Computed values

[GGA-PBEsol] trigonal ZrTi₃C₂S₂ (P3m1): volume = 13 Å³/atom
[r2SCAN+SOC] cubic intermetallic HfZn₃ (Pm-3m): volume = 16 Å³/atom
[r²SCAN] tetragonal intermetallic Nb₅Mo₃ (P4/mmm), +2% equibiaxial strain in (100): volume = 17 Å³/atom
[GGA-PBEsol] monoclinic Cu₂ZnGeTe₃S (Cm), uniaxially strained by +2.4% along [010]: volume = 24 Å³/atom